First-principles data

| compound | system | theory | remark | result |
|---|---|---|---|---|
| gaseous Co(NO) | name: nitrosylcobalt | ωB97M-V//ωB97X-D3(BJ) | not checked against measurements; spin-contaminated; not a one-electron transition, so may not be a spectrum's first strong band | vertical photodetachment energy of the anion 1.65 eV |
| isolated neutral Kr–Ta atom pair | ΔE = E_pair − ΣE_atom, lowest electronic state identified | scalar-relativistic CCSD(T) | not checked against measurements; lacks spin-orbit coupling, which matters here | interatomic potential energy U(r) at r = 1.1 Å 143.8 eV; interatomic potential energy U(r) at r = 1.2 Å 95.90 eV; interatomic potential energy U(r) at r = 1.3 Å 64.51 eV; interatomic potential energy U(r) at r = 1.4 Å 43.89 eV; interatomic potential energy U(r) at r = 1.5 Å 29.94 eV; interatomic potential energy U(r) at r = 1.6 Å 20.51 eV |